ordered In0.25Al0.75As in P-43m, I_As center, ordered alloy, chemical potentials referenced to the elemental phases | rev-vdW-DF2 with HSE06 band edges (remark: not converged with the cell's size; not checked against measurements) | defect formation energy E^f for a mid-gap Fermi level 1.83 eV | energetically most favorable charge state, Fermi level halfway between VBM and CBM 2 e
ZrF4 in the amorphous phase, reaction Zr(NH3)2* + 4 F* → Zr vacancy + ZrF4(NH3)2(g) at a top Zr atom (originally bonded to 6 F), A = 1.39 nm² per surface cell | rev-vdW-DF2//r2SCAN+rVV10 (remark: not checked against measurements; one site of one small amorphous model) | etch product desorption energy 3.26 eV
Al1 N1 Ti2 in P63/mmc, vacancy-mediated bismuth diffusion, Al-site substitutional–vacancy pair, vacancy also on the Al site | DFT (r2SCAN) (remark: not checked against measurements; activation energies built on it missed their lab check) | E_m in the (001) plane 0.80 eV | highest transition-state energy among the impurity hops, referenced to the ground-state impurity–vacancy complex 0.47 eV
β-Si3N4(0001) with 6.0 NH2 and 6.0 NH per nm², reaction N-Zr(NMe2)3* + NH3 → N-Zr(NH2)(NMe2)2* + HNMe2 (co-reactant's ligand exchange; following N-H* + Zr(NMe2)4 → N-Zr(NMe2)3* + HNMe2; the grafted Zr is bonded to one NH and one NH2 of the surface), 1.50 nm² cell | transition-state theory on ωB97M-V//r2SCAN+rVV10 with a CCSD(T) cluster correction (remark: r2SCAN+rVV10 missed its lab check on barriers) | base-10 logarithm of the per-site rate (s⁻¹, per free site) of barrier crossing from the gas at 1 Torr and 100 °C -4.6 | base-10 logarithm of the per-site rate (s⁻¹, per free site) of barrier crossing from the gas at 1 Torr and 200 °C -3.4 | base-10 logarithm of the per-site rate (s⁻¹, per free site) of barrier crossing from the gas at 1 Torr and 300 °C -2.6 | base-10 logarithm of the per-site rate (s⁻¹, per free site) of barrier crossing from the gas at 1 Torr and 400 °C -2.0 | base-10 logarithm of the rate constant (s⁻¹) at 100 °C, with the adsorbed state as the initial state -1.3 | base-10 logarithm of the rate constant (s⁻¹) at 200 °C, with the adsorbed state as the initial state 1.4
Si2H6 on CoSi2(111) with Si termination and an Cl precoverage of 9.0 per nm², lateral cell area: 1.12 nm² | r2SCAN+rVV10//rev-vdW-DF2 (remark: the same calculation in rev-vdW-DF2 missed its lab check on clean surfaces; the surface itself rearranges; may include a further rebuilding of the surface) | chemisorption or physisorption energy (negative if bound) -0.26 eV | adsorption energy relative to that on the clean surface (positive = destabilized) 0.08 eV
Ge(111), with one H on each top Ge atom, etch step (*Ge)GeH3 + HF(g) → *GeH + GeH3F(g) (HF breaking the last Ge-Ge back bond), 1.25 nm² cell | HSE06-D3(BJ)//r2SCAN+rVV10 with a ωB97M-V cluster correction (remark: r2SCAN+rVV10 missed its lab check on barriers) | activation energy E_a with respect to the adsorbed reactant state 1.95 eV | E_TS (relative to separated reactants) 1.80 eV | transition-state energy relative to the adsorbed products 1.88 eV
monoclinic ZrO2 in P21/c, Rh on Zr's site, charge 0, spin 1/2, about C1 symmetry, nucleus: O with 1 Rh at 1.96 Å and 2 Zr at 2.07 to 2.10 Å, 1.96 Å from the atom with the most spin | r2SCAN on HSE06 geometries (remark: in a test radical the isotropic part was over 25% off the all-electron value) | ¹⁷O isotropic hyperfine coupling constant 0.75 MHz | axial component of the ¹⁷O hyperfine tensor, (A∥ − A_iso)/2 2.09 MHz
reaction Ni(Cp)* + H* → Ni* + CpH* on Ni/Si-terminated NiSi(010) (axes b < a < c) | optB88-vdW//rev-vdW-DF2 (remark: the same calculation in rev-vdW-DF2 missed its lab check; the surface itself rearranges; the saddle is only one stage's, and another may be higher; DFT didn't follow the whole path) | activation barrier with respect to the separately adsorbed reactants 0.94 eV
reaction Al(CH3CH(CH2)CH3)2(hfac)* → Al(CH3CH(CH2)CH3)2* + hfac* on Al/Cu-terminated η2-CuAl(001) (axes b < c < a), hfac: hexafluoroacetylacetonate | rev-vdW-DF2 (remark: this method puts whole depositions too far uphill) | energy change of the surface reaction, each species adsorbed on its own 0.71 eV
(01-12) GaF3 at the fivefold site, ligand transfer F* + SiHCl(CH3)2 → H* + SiFCl(CH3)2, which hands H to a top Ga atom (originally bonded to 5 F), A = 2.01 nm² per surface cell | r2SCAN+rVV10 (remark: not checked against measurements) | energy of the deepest minimum found relative to the separated reactants -1.48 eV | energy of the separated products relative to the most strongly bound state found 1.38 eV
adsorbate-free W(110), C atom (bonded to H and 2 C, and to W of the surface; C-C 1.44 to 1.47 Å, C-surface W 2.19 Å; one of 2 alike) of intact adsorbed benzaldehyde, adsorbed at an areal density of 0.88/nm² | PBEsol ΔSCF on r2SCAN+rVV10 geometries (remark: not checked against measurements) | core-level C 1s binding-energy shift (relative to C bonded to H and 2 C in gaseous benzaldehyde, C-C 1.39 Å, after adding the adsorbate-free surface's work function) -1.88 eV
the reaction H2O* → OH* + H* on Ru(0001) precovered with 5.9 C2H5 per nm², 1.02 nm² cell | r2SCAN+rVV10//rev-vdW-DF2 (remark: the same calculation in rev-vdW-DF2 missed its lab check on clean surfaces' barriers) | E_TS − E_IS, with the adsorbed reactant as initial state 0.59 eV | E_a,rev (from separately adsorbed products) 1.17 eV | TS energy vs. gas-phase reactant 0.35 eV
polar Pca2_1 HfO2(001) slab between the (110) faces of two tungsten electrodes shorted together, 8 cation planes thick, bcc W strained to fit the film, abrupt single-domain model, polarization counted from cubic fluorite, with 1/2 O removed for each outermost cation at its top interface, polarized away from the top interface | LDA on r2SCAN+rVV10 geometries (remark: not checked against measurements) | change in electron barrier height at the top interface relative to the stoichiometric interface -0.03 eV
theta-Al2O3 in C2/m, N_O–V_Al pair, charge -3, spin 1/2, on the Al site with 4 O at a mean 1.77 Å and the O site with 3 Al at a mean 1.83 Å, about Cs symmetry, nucleus: Al with 6 O at 1.80 to 2.08 Å, part of the defect, 6.52 Å from the atom with the most spin | r2SCAN on HSE06 geometries (remark: the isotropic part lacks core polarization) | isotropic ²⁷Al HFCC 0.00 MHz | ²⁷Al dipolar hyperfine coupling b (A_∥ = a_iso + 2b) 0.07 MHz
non-crystalline Ga2O3, Ga atom (bonded to 5 O; 2.81 Å from the defect) at interstitial H (charge -1; as a hydroxyl; nearest metals Ga at 2.4 Å, Ga at 2.5 Å, Ga at 2.7 Å, Ga at 2.7 Å and Ga at 2.8 Å) | LAK on r2SCAN geometries (remark: such values missed their lab check; a learned potential made the glass; metals trap two of the electrons) | ⁷¹Ga quadrupolar coupling constant C_Q 20.1 MHz
amorphous In-Ga-Zn oxide (In:Ga:Zn = 1:3:6), Ga atom (bonded to 4 O at 1.83 to 1.93 Å), defect-free, quenched sample 7 | r2SCAN with semicore states (remark: such values missed their lab check; a learned potential made the glass) | ⁷¹Ga quadrupolar coupling constant C_Q 18.1 MHz